DFT results

At the HSE06@PBE level, Na2Mg2CS (space group P4mm) (-1.5% biaxial strain in the (001) plane) shows a theoretical bandgap energy of 1.52 eV. According to r2SCAN meta-GGA, CuPdAgIn (space group F-43m) has a theoretical bandgap energy of 0.00 eV. According to r2SCAN0, h-scandium(III) nitride has a theoretical bandgap energy of 2.49 eV. When ScN (Fm-3m) is measured, the band gap is 0.9 eV. At the HSE06@PBE level, magnesium germanium diarsenide (space group I-42d, no. 122) shows a theoretical bandgap energy of 1.42 eV.